DFT results

compound  symmetry  system  functional  result
tetragonal TiSn₂O₄  P4₂/mbc  point defect F_O, 8h position, fractional coordinates 0.1, 0.62, 0  r²SCAN with HSE06 band edges  zero phonon line (hole capture at charge 0) 1.40 eV; relaxation energy (hole capture at charge 0) 0.55 eV; mean phonon energy (hole capture at charge 0) 67 meV; lower bound on the Huang Rhys factor (hole capture at charge 0) 8.1; classical barrier to nonradiative capture (hole capture at charge 0) 0.33 eV; emission peak if radiative (hole capture at charge 0) 0.85 eV
YSc3Se6  P21/m  Mg on Y's site  HSE06 hybrid DFT  transition level above valence band (0/-1) 0.03 eV; transition level below conduction band (0/-1) 1.14 eV
monoclinic Cs₄PbO₃  P2₁  (100) surface plane, Cs termination above Cs and O  r²SCAN+rVV10  outer atoms move out from slab middle (Cs) -0.14 Å
monoclinic cobalt diphosphide (CoP₂)  P2₁/c  (001) surface plane, P termination above P and Co  r2SCAN meta-GGA  outer atoms move out from slab middle (P) -0.33 Å
δ′-SrSiO3  P21/c  (001) surface, ending in O over SrO, from the bulk band edges  r2SCAN meta-GGA  ionization potential 6.72 eV
MnNi4  I4/m  (101) surface, ending in half a plane of Mn over Ni  r2SCAN meta-GGA  moment within spheres of topmost atoms (Mn) 4.04 μB; moment within spheres of topmost atoms (Ni) 0.95 μB
MgCdSe2  P-4m2  (100) surface, ending in CdSe over MgSe, from the bulk band edges  r²SCAN+rVV10  ionization potential 6.43 eV
AgBF4  Pnma  (100) surface, ending in F over 2 F (out of 3 F), B, F (out of 3 F), Ag and F, from the bulk band edges  HSE06 hybrid DFT  ionization potential 10.47 eV